formula & system & functional & remark & energy of reaction for ligand uptake [eV] \\
\hline
F-covered monoclinic HfO$_2$($\bar{1}$11), 18.3 F atoms/nm² & reaction Hf* + F* + HNMe2(g) → Hf(NMe2)* + HF(g) at a top Hf atom (originally bonded to 6 F; already out on the surface, 6.3 Å from its lattice site), on a reconstructed surface, cell area 1.31 nm² & r2SCAN+rVV10 & not checked against measurements; includes a rearrangement of the surface; the surface has many rebuilt forms, and lower ones may exist; the surface is metastable, as it has a lower form & 0.74 \\
β-ZrF4(100) with one added ZrF4 unit & reaction Zr* + NMe3(g) → Zr(NMe3)* at the added Zr atom (originally bonded to 6 F), 1.54 nm² cell & rev-vdW-DF2//r2SCAN+rVV10 & not checked against measurements & -1.36 \\